Simulation summary

Compound; System; Functional; Remark; out-of-plane E-field in the film (negative if depolarizing) [MV/cm]
bottom Pt(111) / wurtzite Al₀.₆₇Sc₀.₃₃N (0001) / top Au(111) capacitor at short circuit; 8 cation planes thick, ordered alloy with zigzag chains of the rarer cation, fcc Pt and fcc Au strained to fit the film, abrupt single-domain model, polarized away from the top interface; r²SCAN+rVV10; not checked against measurements; -1.1